Simulation summary

Crystal & Space group & System & Functional & Calculated minimum direct band gap [eV] \\
\hline
ordered Sc$_{0.8}$In$_{0.2}$N & C2/m, No. 12 & +1% biaxial strain parallel to (001) & r2SCAN meta-GGA & 1.647 \\